Task: estimate the DFT-HSE06 result for ordered Ca3Sn0.5Ge0.5O in P4/mmm (biaxially strained by +2.4% in the (001) plane) (remark: doubtful: the step to a band edge, which was taken from another method's bands, may not hold here).
Answer: calculated band gap 0.00 eV

Q: What does DFT-PBE give for YSc2GaN4 in R3m?
A: The density is 5.325 g/cm³, the mean distance to the nearest neighbour is 2.259 Å, the lattice constant a is 3.248 Å, the lattice constant c is 31.18 Å and the mean distance from the Ga site to its 6 nearest neighbours is 2.219 Å.

Q: What does DFT-PBEsol give for TiSi in Cmmm (+1% biaxial strain in the (010) plane)?
A: The lowest optical phonon at the zone centre (negative if imaginary) is 155.9 cm⁻¹.

Q: What does DFT (LDA) give for a sheet of ordered Hf0.5Zr0.5SnSe4 (in-plane ε_xx = ε_yy = -1.5%) (remark: doubtful)?
A: The density of states within about 0.2 eV of the Fermi level is 0.196 states/eV per atom.